Calculated properties

BaPtGe3 in I4mm was studied in PBEsol, where its density of states within about 0.2 eV of the Fermi level equals 0.348 states/eV per atom. VMoSi in P6̄2m was studied in PET-OMat-S (machine-learned potential), where its shear modulus (Hill average) equals 103.1 GPa, its Young's modulus (Hill average) equals 265.8 GPa, its elastic constant C11 equals 340.1 GPa, its elastic constant C12 equals 158.7 GPa, its elastic constant C13 equals 147.5 GPa and its elastic constant C33 equals 303.5 GPa. Within r²SCAN, a neutral V vacancy (14-fold site) in V6Al2C in Immm (36-atom cell) is found to have a largest shift of a host atom of 0.177 Å. Hf₂NbCN₂(110) in I4mm (11.2 Å film) was studied in r²SCAN+D3(BJ)-ATM+SOC (remark: doubtful: it includes the strain energy of another functional's geometry), where its surface energy equals 1.83 J/m². Ga substituting for Si in V6RhSi in Pm-3 (1 in 4) was studied in HSE06, where its substitution energy equals 0.90 eV. Zr₃FeAl₃Si₂(101̄0) in P6̄2m (17.1 Å film) was studied in HSE06 (remark: doubtful: it includes the strain energy of another functional's geometry), where its surface energy equals 1.58 J/m². A neutral Pb vacancy (next to 5 S and 1 Te) in Pb3S2Te in P-1 (24-atom cell) was studied in r²SCAN, where its mean outward shift of the defect site's first shell of neighbours equals 0.134 Å and its largest shift of a host atom equals 0.504 Å. Within HISS, Zn substituting for Ga (ZnGa) in Sc₄Rh₂Ga in R3̄m (1 in 4) is found to have a density of states within about 0.4 eV of the Fermi level of 0.396 states/eV per atom. FePdPt3 in P-1 was studied in r²SCAN, where its density of states within about 0.4 eV of the Fermi level equals 0.773 states/eV per atom, its spin polarisation near the Fermi level equals -23.73 % and its largest spin moment on one atom equals 3.459 μB. Sr substituting for Ba (SrBa) (site 2 of 3) in Ba₅La₃S₈ in R3̄m (1 in 10) was studied in r²SCAN, where its lattice constant a equals 8.692 Å, its lattice constant c equals 21.51 Å, its mean distance from the doped site to its 6 nearest neighbours equals 2.998 Å and its change in volume per atom equals -1.103 %. Within PBEsol, BaLuAgS₃ in Cmcm is found to have an onset of strong absorption (10 per μm) of 3.074 eV, a reflectance at 589 nm of 25.76 %, a refractive index at 589 nm of 3.060, an extinction coefficient at 589 nm of 0.055, a refractive index at 193 nm of 1.961 and an extinction coefficient at 193 nm of 1.657. Within r²SCAN, Sb substituting for Ta (SbTa) in tantalum arsenide in I4₁md (1 in 18) is found to have a lattice constant a of 3.465 Å, a lattice constant c of 11.79 Å, a mean distance from the doped site to its 6 nearest neighbours of 2.764 Å and a change in volume per atom of 1.896 %.